Simulation summary

r²SCAN gives an Al atom occupying a Si lattice site (next to 1 Ge, 4 Si and 5 W) in tetragonal WGeSi in P4mm, no. 99 (1 out of 16) a density of states within about 0.4 eV of the Fermi level of 0.183 states/eV per atom.

r²SCAN+D3(BJ) gives monoclinic Ta2ZnCl6 in C2/m, no. 12 (remark: doubtful: the average over energy may be far from the value at the Fermi level itself, and can even change the other way) a density of states within about 0.4 eV of the Fermi level of 0.218 states/eV per atom.

WC predicts that tetragonal TaSi2C3 in I-4m2, no. 119 has a density of states within about 0.4 eV of the Fermi level of 0.373 states/eV per atom.

optB88-vdW gives trigonal PdAl6Ge2 in P31m, no. 157 a density of states within about 0.4 eV of the Fermi level of 0.319 states/eV per atom.

PBEsol predicts that a Sc atom occupying an Y lattice site in cubic Y4PdGa12 in Im-3m, no. 229 (doped with 12.5% scandium) (remark: doubtful) has a density of states within about 0.4 eV of the Fermi level of 0.252 states/eV per atom.

HSE06 gives orthorhombic Sc2Mn2FeCo3C2 in Fmmm, no. 69 a density of states within about 0.4 eV of the Fermi level of 0.210 states/eV per atom, a spin polarisation near the Fermi level of 16.28 % and a largest spin moment on one atom of 3.171 μB.

BEEF-vdW predicts that tetragonal La2ZnN2 in I4/mmm, no. 139 has a density of states within about 0.4 eV of the Fermi level of 0.359 states/eV per atom.

LDA gives an Y atom occupying an In lattice site (site 1 of 2) in InSb-IV in Cmcm, no. 63 (1 out of 12) a density of states within about 0.4 eV of the Fermi level of 0.395 states/eV per atom.

r²SCAN+D3(BJ)-ATM gives Te substituting for S (site 6 of 7) in TiMo3S7Se in Pm (1 in 28) a density of states within about 0.4 eV of the Fermi level of 0.298 states/eV per atom.

HISS predicts that trigonal HfTaSnS6 in P3m1, no. 156 has a density of states within about 0.4 eV of the Fermi level of 0.181 states/eV per atom.

rev-vdW-DF2 gives a Ga atom occupying a Si lattice site (site 5 of 5) in trigonal HfCo2NiSi5 in P3m1, no. 156 (1 out of 20) a density of states within about 0.4 eV of the Fermi level of 0.401 states/eV per atom.

r²SCAN gives Cu4Ge2SeSTe4 in Cm a density of states within about 0.4 eV of the Fermi level of 0.285 states/eV per atom and an energy of mixing from Cu2GeSeTe2 and Cu2GeSTe2 in the Imm2 structure of 1.318 meV/atom.

rev-vdW-DF2 predicts that a neutral Se-on-Ta antisite in TaNb2WSe8 in Pmm2 (48-atom cell) has a density of states within about 0.4 eV of the Fermi level of 0.529 states/eV per atom.

AM05 predicts that rhombohedral WSi4C5 in R3m, no. 160 has a density of states within about 0.4 eV of the Fermi level of 0.211 states/eV per atom.

r²SCAN predicts that an Al atom occupying a Ni lattice site in hexagonal Mn5Ni in P-62m, no. 189 (doped with 25% aluminum) has a density of states within about 0.4 eV of the Fermi level of 1.156 states/eV per atom.

HSE06 gives monoclinic Ta10Nb2Ru3 in Cm, no. 8 a density of states within about 0.4 eV of the Fermi level of 0.511 states/eV per atom.